* fluorinated α-Al2O3(0001), with 15.3 F per nm², reaction Al* + 3 F* + 2 NMe3(g) → Al vacancy + AlF3(NMe3)2(g) at a top Al atom (originally bonded to 3 O and 3 F), 1.37 nm² cell: ωB97M-V//r²SCAN+rVV10 (remark: not checked against measurements) net reaction energy per atom removed 1.56 eV
* α-AlF3(11-20), reaction Al* + 3 F* + 2 Hacac(g) → Al vacancy + AlF(acac)2(g) + 2 HF(g) at a top Al atom (originally bonded to 5 F), 1.39 nm² cell: HSE06-D3(BJ)//r²SCAN+rVV10 (remark: r2SCAN+rVV10 missed its lab check on which materials etch) net reaction energy per atom removed 2.81 eV